Q: What does r²SCAN with HSE06 band edges give for the Y_Mg defect in cubic ordered Mg0.125Zn0.875Se (F-43m) (atomically ordered alloy) (remark: this method missed its lab check)?
A: The maximum stable charge state, q_max is 1 e and the q_min (lowest stable charge state) is 0.00 e.

Task: estimate the r²SCAN with HSE06 band edges result for Ni on Zn's site in zinc-blende ZnS (F-43m) (remark: a further charge may be stable; this method missed its lab check).
Answer: maximum stable charge state, q_max 1 e and q_min (lowest stable charge state) -1 e

Task: estimate the r²SCAN+rVV10 with HSE06 band edges result for the Li_i defect in tetragonal ordered AlSb0.5As0.5 (P-4m2) (atomically ordered alloy) (remark: a lower state may be missing).
Answer: maximum stable charge state, q_max 1 e and q_min (lowest stable charge state) 0.00 e

Q: What does DD-RSH-CAM give for the Nb_Y defect in YAG (yttrium aluminium garnet) (Ia-3d)?
A: The maximum stable charge state, q_max is 2 e.

Q: What does r²SCAN+rVV10 with HSE06 band edges give for the Cu_Zn defect in tetragonal ordered Mg0.5Zn0.5Se (P-4m2) (atomically ordered alloy) (remark: this method missed its lab check)?
A: The maximum stable charge state, q_max is 1 e and the q_min (lowest stable charge state) is -1 e.

Task: estimate the r²SCAN with HSE06 band edges result for the Li_i defect in rhombohedral barium titanium oxide (R3m) (remark: a lower state may be missing; a further charge may be stable).
Answer: maximum stable charge state, q_max 1 e and q_min (lowest stable charge state) 0.00 e

Task: estimate the r²SCAN with HSE06 band edges result for the Pd_Y defect in monoclinic YAl3N4 (Cm) (atomically ordered alloy) (remark: a charge may not be stable; the carriers may be the host's own).
Answer: maximum stable charge state, q_max 3 e

Q: What does DFT-HSE06 give for the Ta_Si defect in orthorhombic silicon carbodiimide nitride (Aea2) (remark: a further charge may be stable; this method missed its lab check)?
A: The maximum stable charge state, q_max is 1 e.

Task: estimate the DFT-HSE06 result for interstitial Li in α-NbO2 (I41/a) (remark: a lower state may be missing; this method missed its lab check).
Answer: maximum stable charge state, q_max 1 e and q_min (lowest stable charge state) 0.00 e

Task: estimate the DD-RSH-CAM result for germanium-site erbium in ordered GeSe0.25S0.75 (P-1) (chemically ordered alloy, 2i site, 3 S neighbors, mean bond length 2.44 Å) (remark: a further charge may be stable; this method missed its lab check).
Answer: maximum stable charge state, q_max 1 e and q_min (lowest stable charge state) 0.00 e

Task: estimate the DFT-HSE06 result for the Au_i defect in rutile germanium oxide (P42/mnm) (remark: a lower state may be missing; a charge may not be stable; this method missed its lab check).
Answer: maximum stable charge state, q_max 5 e

Task: estimate the r²SCAN with HSE06 band edges result for the O_i defect in cubic ordered In0.25Al0.75As (P-43m) (atomically ordered alloy) (remark: a lower state may be missing).
Answer: maximum stable charge state, q_max 0.00 e and q_min (lowest stable charge state) -2 e

Q: What does DD-RSH-CAM give for the K_Mg defect in cubic ordered Mg0.25Zn0.75Se (P-43m) (atomically ordered alloy) (remark: a further charge may be stable; this method missed its lab check)?
A: The maximum stable charge state, q_max is 1 e and the q_min (lowest stable charge state) is -1 e.

Q: What does DFT-HSE06 give for the Nb_Ge defect in α-germanium(II) selenide (remark: a charge may not be stable)?
A: The maximum stable charge state, q_max is 2 e.

Task: estimate the r²SCAN with HSE06 band edges result for the Na_In defect in tetragonal ordered In0.5Al0.5P (P-4m2) (remark: a further charge may be stable).
Answer: maximum stable charge state, q_max 1 e and q_min (lowest stable charge state) -2 e

Task: estimate the r²SCAN+rVV10 with HSE06 band edges result for Er substituting for Pb in rock-salt PbS (remark: a further charge may be stable; this method missed its lab check).
Answer: maximum stable charge state, q_max 1 e and q_min (lowest stable charge state) 0.00 e